With r2SCAN meta-GGA, we obtain for YCrIn$_{5}$ (P4/mmm) a worst-axis resistivity scaling figure of merit ρ$_{0}$ × λ of 16.8 ×10⁻¹⁶ Ω m² and a degree of spin polarization of the current of -13 %.
Calculations on La$_{12}$ZrIn$_{3}$ (P4/mmm) with r2SCAN meta-GGA yield a worst-axis resistivity scaling figure of merit ρ$_{0}$ × λ of 32.3 ×10⁻¹⁶ Ω m² and a degree of spin polarization of the current of 3 %.
With r2SCAN meta-GGA, we obtain for TaNbFe (Ima2) a worst-axis resistivity scaling figure of merit ρ$_{0}$ × λ of 17.2 ×10⁻¹⁶ Ω m².
Calculations on Mg$_{2}$InGa$_{4}$ (P1) with r2SCAN meta-GGA yield a worst-axis resistivity scaling figure of merit ρ$_{0}$ × λ of 26.1 ×10⁻¹⁶ Ω m².